First-principles data

AlVO4 (Cmcm)
functional: r2SCAN
volume: 10.8 Å³ per atom

TcRb2Cl2Br4 (No. 139), (101) facet, d_slab = 17.5 Å
functional: r2SCAN
work function: 5.34 eV

Ta2Y2C3 (No. 2)
functional: r2SCAN
density of states within about 0.4 eV of the Fermi level: 0.386 states/eV per atom

WTaGe2Si2 (No. 123), neutral germanium antisite on the tungsten site (Ge_W), 24-atom cell, chemical potentials of the pure elements
functional: LDA
remark: doubtful: it includes the strain energy of another functional's geometry
defect formation energy: 3.77 eV

PdAsO4 (No. 109), (110) facet, d_slab = 9.2 Å
functional: HSE06
remark: doubtful: it includes the strain energy of another functional's geometry
surface energy: -0.03 J/m²

GaNiFe2 (No. 216)
functional: SevenNet-0 (machine-learned potential)
bulk modulus: 146 GPa

SnGe5S6, sheet
functional: PBEsol
energy of formation: -0.25 eV per atom

AgRhCaSrN (No. 47)
functional: r2SCAN
volume: 20.7 Å³ per atom

Cu2PtTi (No. 11)
functional: r2SCAN
volume: 13.6 Å³ per atom

Nb2W3Mo2 (R-3m)
functional: HISS
density of states within about 0.4 eV of the Fermi level: 0.349 states/eV per atom

scheelite-type WBaO4 (No. 88)
functional: MS1
calculated widest gap near the Fermi level: 5.083 eV
calculated gap between filled and empty levels: 5.083 eV

ZnRu5Nb4 (No. 123), (110) facet, d_slab = 8.9 Å
functional: r2SCAN
remark: doubtful
density of states within about 0.2 eV of the Fermi level: 0.584 states/eV per atom